Simulation summary

the Σ53 (950)[001] symmetric tilt grain boundary in fcc Al
functional: r2SCAN
shortest Al–Al interatomic distance: 2.54 Å